Computed values

tetragonal STO in I4/mcm, Ru$_\text{Ti}$, net spin moment: 2 μB for charge +2, 3 μB for charge +1 by hybrid DFT (HSE06) (remark: depends on the cell's size; may include a distortion of the host itself; such energies were too low in their lab check) -> vertical emission energy if radiative (electron capture at charge +2) 2.09 eV, vertical photoionization energy (hole release from charge +2) 1.26 eV
ordered Hf$_{0.5}$Zr$_{0.5}$O$_2$ in Pc, Rh$_\text{Hf}$, net spin moment: 2 μB for charge +1, 1 μB for charge 0 by HISS (remark: the host also self-traps holes; such values missed their lab check) -> vertical emission energy if radiative (hole capture at charge 0) 0.30 eV, vertical photoionization energy (hole release from charge +1) 2.44 eV
monoclinic hafnia in P2$_1$/c, (N$_\text{O}$ + N$_\text{O}$) complex, at O sites with 3 Hf neighbors (average 2.08 Å) and 3 Hf neighbors (average 2.08 Å), spin moment 1 μB in the +3 charge state and 2 μB in the +2 charge state, with the +2 charge state in a metastable structure by DD-r2SCAN (remark: it has rearranged away from the named sites; the host also self-traps holes; such values missed their lab check) -> vertical emission energy if radiative (hole capture at charge +2) 1.14 eV, vertical photoionization energy (hole release from charge +3) 4.17 eV
zinc-blende silicon carbide, F$_\text{C}$, net spin moment: 0 μB for charge +3, 1 μB for charge +2 by DD-r2SCAN (remark: such values missed their lab check) -> vertical emission energy if radiative (electron capture at charge +3) 1.13 eV, vertical photoionization energy (electron release from charge +2) 1.53 eV, vertical emission energy if radiative (hole capture at charge +2) 1.08 eV, vertical photoionization energy (hole release from charge +3) 1.47 eV
β-gallium(III) oxide, (V$_\text{Ga}$ + S$_\text{O}$) complex, mean bond lengths 1.84 Å to the 4 O neighbours of the Ga site and 1.87 Å to the 3 Ga neighbours of the O site, net magnetization 1 μB at charge 0 and 0 μB at charge -1 by DD-r2SCAN (remark: the same atoms are lower as another defect; the host also self-traps holes; such values missed their lab check) -> vertical emission energy if radiative (hole capture at charge -1) 2.38 eV, vertical photoionization energy (hole release from charge 0) 5.06 eV
α-aluminum oxide in R-3c, (V$_\text{O}$ + N$_\text{O}$) complex, net spin moment: 0 μB for charge +1, 1 μB for charge 0 by DD-r2SCAN (remark: such values missed their lab check) -> vertical emission energy if radiative (electron capture at charge +1) 3.40 eV, vertical photoionization energy (electron release from charge 0) 6.57 eV, vertical emission energy if radiative (hole capture at charge 0) 3.58 eV, vertical photoionization energy (hole release from charge +1) 6.75 eV
ZB gallium(III) arsenide, Sn$_\text{As}$, net spin moment: 1 μB for charge 0, 0 μB for charge -1 by hybrid DFT (HSE06) (remark: such energies were too low in their lab check) -> vertical emission energy if radiative (electron capture at charge 0) 0.95 eV, vertical photoionization energy (hole release from charge 0) 0.40 eV
wurtzite gallium(III) nitride in P6$_3$mc, (Sc$_\text{Ga}$ + Be$_\text{Ga}$) complex, net spin moment: 1 μB for charge 0, 0 μB for charge -1 by HISS (remark: such values missed their lab check) -> vertical emission energy if radiative (electron capture at charge 0) 1.91 eV, vertical photoionization energy (hole release from charge 0) 2.15 eV